crystal; case; theory; remark; result
β-Si3N4(0001) with 6.0 NH2 and 6.0 NH per nm²; "surface N atom (bonded to 2 Si, and to Hf of the adsorbate; 1.4 Å below the adsorbate-free surface's top heavy atom) beside the adsorbed product of the step N-H* + HfCl4 → N-HfCl3* + HCl, coverage 0.67 per nm²"; r²SCAN ΔSCF on r²SCAN+rVV10 geometries; "its lab check passed, but had no case like this; the product may have lower forms"; "core-level N 1s binding energy (from the vacuum level of the adsorbate-free surface, calibrated to one measured line) 399.90 eV; core-level N 1s binding-energy shift (relative to the substrate's own line) -0.52 eV; initial-state part of the N 1s shift (relative to the substrate's own line) -0.34 eV; final-state (screening) part of the N 1s shift (relative to the substrate's own line) -0.18 eV"
F-terminated α-cristobalite SiO₂(101) (4.9 F/nm²); N atom (bonded to H and 2 C, and to Si of the surface) of intact adsorbed HNMe2, coverage = 0.61/nm2; r²SCAN ΔSCF on r²SCAN+rVV10 geometries; its lab check passed, but had no case like this; core-level N 1s binding energy (from the vacuum level of the adsorbate-free surface, calibrated to one measured line) 406.98 eV